Simulation summary

Task: estimate the r²SCAN with spin–orbit coupling result for Ir2Cd3H12 (space group P1).
Answer: energy separation of the spin-split valence bands 35 meV, valence-band spin-splitting coefficient α 0.30 eV Å, spin-orbit-induced spin splitting in the conduction band 13 meV and coefficient α of the linear-in-k spin splitting in the conduction band 0.10 eV Å

Task: estimate the r²SCAN result for A15 Ti3Hg (space group Pm-3n).
Answer: logarithmic volume derivative of the magnetic moment 5.50 and bulk modulus (K) 122 GPa

Q: What does r²SCAN give for Ba2CaSeO6 (space group Fm-3m)?
A: The electron DOS effective mass is 0.55 m_e, the NC (300 K) is 1e+19 cm⁻³, the spacing of the two lowest CBs is 2.31 eV, the hole effective mass mh* is 2.6 m_e, the effective hole mass for density of states calculations is 8.2 m_e and the effective density of states in the valence band at 300 K is 5.9e+20 cm⁻³.

Task: estimate the r²SCAN result for Zr4RuCu3 (space group P4/mmm, no. 123).
Answer: reflectivity at 450 nm 43 %, reflectivity at 550 nm 51 %, reflectivity at 633 nm 59 % and reflectivity at 650 nm 61 %

Q: What does r²SCAN+rVV10 give for RbTiSe2S (space group P-1)?
A: The number of electrons in occupied 3p states per S atom is 4.7 and the normalized first moment of the occupied S 3p projected density of states about the VBM is -2.68 eV.

Task: estimate the r²SCAN result for MgHfRuPt (space group F-43m, no. 216).
Answer: incompressibility 179 GPa

Q: What does r²SCAN give for MnRu3Al2 (space group Cmmm, no. 65)?
A: The first-neighbor distance r(Ru–Al) is 2.56 Å and the first-neighbor distance r(Mn–Ru) is 2.57 Å.

Task: estimate the r²SCAN result for Sr3Mn2Sn7 (space group Cmmm, no. 65).
Answer: electric field gradient (EFG) Vzz at manganese nuclei 0.80 ×10²¹ V/m², ηQ(Mn) 0.59, Mn NQCC (absolute value) 6.41 MHz and highest nuclear quadrupole resonance frequency of manganese 1.82 MHz

Task: estimate the r²SCAN+rVV10 result for C16H28N2O4 (space group P-1, no. 2).
Answer: mean Bader charge on carbon atoms 0.30 e, mean Bader charge on hydrogen atoms 0.08 e, mean Bader charge on oxygen atoms -1.18 e and mean Bader charge on nitrogen atoms -1.10 e

Task: estimate the r²SCAN result for MnFe2GaN (space group C2/m, no. 12).
Answer: ρλ along the worst axis 27.6 ×10⁻¹⁶ Ω m²

Task: estimate the r²SCAN result for TbRh2Ge2 (space group I4/mmm, no. 139).
Answer: modulus of rigidity (G) 72.4 GPa, Young modulus 187 GPa, negative ratio of transverse to axial strain 0.29, ρ 9.73 g/cc, bulk modulus (K) 146 GPa and universal anisotropy factor AU 0.19

Task: estimate the r²SCAN result for vuagnatite (CaAlSiO4(OH)).
Answer: average Bader volume per Ca atom 11.1 Å³, average Bader volume per Al atom 3.2 Å³, average Bader volume per H atom 1.1 Å³, average Bader volume per Si atom 2.8 Å³ and average Bader volume per O atom 13.4 Å³

Q: What does r²SCAN+U give for W2O2(PO4)(P2O7) (space group P-1, no. 2)?
A: The magnetization M is 0.06 μB per atom.

Q: What does r²SCAN+rVV10 give for GdSb (space group Fm-3m)?
A: The CIE 1976 lightness is 69, the CIELAB a* is 2, the b* value is 3 and the C*ab is 4.

Task: estimate the r²SCAN result for K2P2O5F2 (space group C2/c).
Answer: incompressibility 20 GPa

Task: estimate the r²SCAN+rVV10 result for K3Pr2TmTe6 (space group C2/m).
Answer: first-neighbor distance r(Tm–Te) 3.07 Å, first-neighbor distance r(Pr–Te) 3.20 Å and first-neighbor distance r(K–Te) 3.46 Å

Q: What does HSE give for Rb2ThPuS4 (space group P2/m, no. 10)?
A: The computed band gap is 0.00 eV.

Task: estimate the r²SCAN result for Cu3Al2(SeO3)6 (space group P2_1/c, no. 14).
Answer: formation energy -1.23 eV per atom

Task: estimate the r²SCAN+rVV10 shifted to the HSE06 gap result for C14H13BrClN3O3 (space group P-1).
Answer: n(0) 1.86, ε∞ 3.45, real refractive index (589 nm) 1.95, long-wavelength birefringence 0.559, 589 nm birefringence 0.698 and Abbe number (νd) 11

Q: What does r²SCAN give for NiPd2Cu (space group Fm-3m, no. 225)?
A: The site-projected magnetic moment of Ni is 1.06 μB, the site-projected magnetic moment of Pd is 0.19 μB and the site-projected magnetic moment of Cu is 0.05 μB.

Task: estimate the r²SCAN+U+rVV10 result for NiF3 (space group P2/m, no. 10).
Answer: a-axis electron effective mass 2.6 m_e and electron effective mass along [010] 9.2 m_e

Task: estimate the r²SCAN result for YRhAl5 (space group P4/mmm, no. 123) (remark: metallic, and in good metals electrons carry most of the heat).
Answer: Wiedemann–Franz electronic thermal conductivity at 300 K 65 W m-1 K-1, bulk modulus divided by modulus of rigidity 1.40, vl 6.79 km s⁻¹, S-wave velocity VS 4.11 km s⁻¹, average sound velocity 4.54 km s⁻¹, ΘD 516 K and minimum lattice contribution to the thermal conductivity 1.2 W m-1 K-1

Task: estimate the r²SCAN shifted to the HSE06 gap result for huntite-type ErAl3(BO3)4.
Answer: n(0) 1.71, ε∞ 2.94, real refractive index (589 nm) 1.73, long-wavelength birefringence 0.060, 589 nm birefringence 0.061 and Abbe number (νd) 80

Q: What does HSE give for C5H5AgO4 (space group P2_1, no. 4)?
A: The computed band gap is 4.81 eV.